HfPtSi (Pnma) / r²SCAN, from the Fermi surface / average plasma frequency ωp: 1.06 eV
Ta₃AlC₂ MAX phase / r²SCAN, from the Fermi surface / average plasma frequency ωp: 1.75 eV
monoclinic As (P2/m) / r²SCAN, from the Fermi surface / average plasma frequency ωp: 0.62 eV
orthorhombic lithium cobalt selenide LiCo₄Se₄ (Pmm2) / r²SCAN, from the Fermi surface / average plasma frequency ωp: 1.07 eV
hexagonal cobalt titanium niobium sulfide CoTiNb₂S₆ (P6₃22) / r²SCAN, from the Fermi surface / average plasma frequency ωp: 1.92 eV